DFT results

zinc-blende CdS [F-43m], (110) surface, 16.5 Å film by PBE+D3(BJ) => calculated smallest direct gap 1.372 eV [measured: bulk CdS (sphalerite, F-43m): band gap 2.42 eV (298 K)]